Q: What does HSE06 at r2SCAN's lattice give for B on Si's site next to C on Si's site in alpha-quartz SiO2 in P3221 (charge 0, C1 symmetry, local vibrational mode: the 3rd highest of 6) (remark: its lab check passed, but had no case like this)?
A: The harmonic wavenumber is 1369 cm-1.

Q: What does rev-vdW-DF2 give for the band of the wag of PH2 bonded to Si (one mode per cell) at the reacting site after the step PH3(g) → PH2* + H* (at the two atoms of one dimer (bare Si and bare Ge)) on clean Si(001)-2×1 (2.4 nm² cell) (remark: the product may have lower forms)?
A: The harmonic wavenumber is 628 cm-1.